rev-vdW-DF2 on r2SCAN+rVV10 geometries gives one Co atom on free-standing monolayer h-BN with a single N vacancy (remark: the same calculation in r2SCAN+rVV10 missed its lab check) a binding energy (at its deepest site, against the free atom, positive if bound) of 5.49 eV, an energy relative to the free atom (at the transition state for passing through) of -2.45 eV, an energy relative to an adatom on the pristine sheet (at its deepest site) of -4.93 eV and an energy relative to an adatom on the pristine sheet (at the transition state for passing through) of -1.89 eV.

RPBE on r2SCAN+rVV10 geometries predicts that one Zn atom on free-standing monolayer 1H-MoSe2 with one Se vacancy in the upper face (remark: the same calculation in r2SCAN+rVV10 missed its lab check) has a binding energy (at its deepest site, against the free atom, positive if bound) of 0.21 eV, an energy relative to the free atom (at the transition state for passing through) of 3.85 eV, an energy relative to an adatom on the pristine sheet (at its deepest site) of -0.35 eV and an energy relative to an adatom on the pristine sheet (at the transition state for passing through) of 3.71 eV.

rev-vdW-DF2 on r2SCAN+rVV10 geometries gives one Cu atom on suspended single-layer 1H-WSe₂ with two adjacent Se2 double vacancies, each an empty column (remark: the same calculation in r2SCAN+rVV10 missed its lab check) a binding energy (at its deepest site, against the free atom, positive if bound) of 2.96 eV, an energy relative to the free atom (at the transition state for passing through) of -1.60 eV, an energy relative to an adatom on the pristine sheet (at its deepest site) of -1.97 eV and an energy relative to an adatom on the pristine sheet (at the transition state for passing through) of -0.61 eV.

HSE06+rVV10 on r2SCAN+rVV10 geometries gives an isolated K atom on unsupported graphene with a carbon divacancy (remark: the same calculation in r2SCAN+rVV10 missed its lab check) a binding energy (at its deepest site, against the free atom, positive if bound) of 2.35 eV, an energy relative to the free atom (at the transition state for passing through) of 4.89 eV, an energy relative to an adatom on the pristine sheet (at its deepest site) of -1.01 eV and an energy relative to an adatom on the pristine sheet (at the transition state for passing through) of 6.22 eV.

HSE06+rVV10 on r2SCAN+rVV10 geometries gives lone strontium adatom on suspended monolayer graphene with a carbon monovacancy (remark: the same calculation in r2SCAN+rVV10 missed its lab check) a binding energy (at its deepest site, against the free atom, positive if bound) of 3.50 eV, an energy relative to the free atom (at the transition state for passing through) of 4.19 eV, an energy relative to an adatom on the pristine sheet (at its deepest site) of -2.48 eV and an energy relative to an adatom on the pristine sheet (at the transition state for passing through) of 5.20 eV.

RPBE on r2SCAN+rVV10 geometries predicts that Re single atom on free-standing graphene with a V_C defect whose 3 nearest-neighbour atoms are substituted by N (remark: the same calculation in r2SCAN+rVV10 missed its lab check; a second code binds it more weakly; a lower state that displaces an atom of the sheet isn't counted) has a binding energy (at its deepest site, against the free atom, positive if bound) of 3.60 eV.

r2SCAN+rVV10 predicts that Nb on free-standing 1L h-BN with a V_B whose 3 under-coordinated rim atoms are replaced by O (remark: this method missed its lab check) has a binding energy (at its deepest site, against the free atom, positive if bound) of 1.15 eV, an energy relative to the free atom (at the transition state for passing through) of 0.63 eV, an energy relative to bulk Nb (at its deepest site) of 5.61 eV, an energy relative to bulk Nb (at the transition state for passing through) of 7.40 eV, an energy relative to an adatom on the pristine sheet (at its deepest site) of -0.22 eV and an energy relative to an adatom on the pristine sheet (at the transition state for passing through) of 1.56 eV.

PBEsol on rescaled r2SCAN geometries predicts that the C-H pair (interstitial C and interstitial H) in CuAl2 [I4/mcm] (θ phase structure, 96-site supercell, 1.13 Å apart, sharing 2 host neighbours, C beside 4 Al, H beside 2 Al) (remark: not checked against measurements) has a binding energy (positive if they attract) of -0.532 eV.